Crystal	Symmetry	System	Theory	Result
rhombohedral SnBaK₂I₆	R3, no. 146	-1.6% uniaxial strain along [11-20]	DFT-PBEsol	cell volume per atom 47.0 Å3/atom
rhombohedral InNi₂Fe₂	R3̄m, no. 166	-	DFT-r2SCAN	density of states within about 0.2 eV of the Fermi energy 0.893 states/eV per atom; spin polarization near the Fermi level -63.80 %; maximum spin magnetic moment on a single atom 3.000 Bohr magnetons
FrK2F3	P-3m1	-	PET-MAD-S 1.6 (machine-learned potential)	cell volume per atom 22.4 Å3/atom
tetragonal Ca₂SrBaSb₂O	I4mm, no. 107	-	DFT-r2SCAN	hole eff. mass (directional harmonic avg.) 0.266 m0
tetragonal PtAgMo	I4mm, no. 107	-	PET-OMAD-S (machine-learned potential)	B0 198 GPa
trigonal FeNaO₆I	P312, no. 149	-	DFT-PBEsol	B0 61 GPa
ScYSe3	P21/m	-	DFT-HSE06	ΔEf -2.01 eV/atom
monoclinic InYI₄	C2/m, no. 12	-	vdW-DF3-opt1	cell volume per atom 41.3 Å3/atom